Calculated properties

Crystal; Symmetry; Theory; Reflectivity at 450 nm [%]; Reflectivity at 550 nm [%]; Reflectivity at 633 nm [%]; Reflectivity at 650 nm [%]
Ba-Pd-Al compound BaPdAl; P2_13, #198; r²SCAN; 45; 56; 55; 54
zirconium iridium silicide Zr2IrSi; Amm2, #38; r²SCAN; 49; 58; 62; 62
hafnium phosphide HfP2; Pnma, #62; r²SCAN; 50; 47; 47; 48
yttrium ruthenium silicide Y2RuSi2; P4/mbm, #127; r²SCAN; 45; 43; 43; 45
Sr4Pd3Cu; Pmm2; r²SCAN; 42; 46; 48; 47
ytterbium nickel carbide YbNiC2; Amm2, #38; r²SCAN; 35; 36; 40; 41
Pd-Bi compound Pd5Bi6; Immm, #71; r²SCAN; 52; 56; 64; 65
TaSeS; R3m; r²SCAN+rVV10; 31; 29; 28; 28
Ta-Pd compound TaPd8; I4/mmm, #139; r²SCAN; 61; 59; 60; 60
NiGa2Al6; P-62m; r²SCAN; 74; 70; 75; 75
nickel hydride NiH; Fm-3m, #225; r²SCAN; 47; 51; 55; 56
barium palladium tin antimonide Ba2Pd4Sn3Sb; P-4m2, #115; r²SCAN; 37; 55; 65; 65
Hf2SnB; P63/mmc; r²SCAN; 49; 48; 50; 50
Cu-Ga compound Cu3Ga; Imm2, #44; r²SCAN; 58; 56; 75; 77
CaIn2SnTe4; P2/m; r²SCAN+rVV10; 48; 49; 51; 51
Sc-Ru-Sn compound ScRu4Sn3; I4/mmm, #139; r²SCAN; 43; 48; 48; 48